According to MS2, monoclinic RuMn3O8 in Pm (remark: not the ground state; doubtful: it includes the strain energy of another functional's geometry) has a formation enthalpy of -1.74 eV/atom.

At the PET-OMAD-S (machine-learned potential) level, orthorhombic SnTiO3 in Amm2 (under 5 GPa pressure) shows a volume of 11.9 Å3/atom.

At the DFT-r2SCAN level, Ta5WN3 in Cm shows a mass density of 15.86 g cm⁻³, an average nearest-neighbor distance of 2.126 Å, a lattice parameter a of 5.265 Å, a unit-cell edge length b of 9.108 Å, a c of 4.936 Å and an interaxial angle β in the conventional cell of 90.33 deg.

At the PBEsol+D3 level, KLaSn2O6 in P4/mmm (started as Cm) shows a formation enthalpy of -2.35 eV/atom.

According to EAM (force field), rhombohedral Co2Au3 in R-3m (remark: without LO-TO splitting) has a top zone-centre optical mode of 215 cm⁻¹.

At the PET-OMAD-S (machine-learned potential) level, InGaN2 in P-4m2 shows a lowest zone-center optical phonon frequency (negative if imaginary) of 140.1 cm⁻¹.

At the DFT-PBEsol level, monoclinic BaPb7Zn4S12 in Pm shows a volume of 24.1 Å3/atom.

According to mBJ, tetragonal Sr3Zr2O7 in I4/mmm has a theoretical energy gap of 4.15 eV.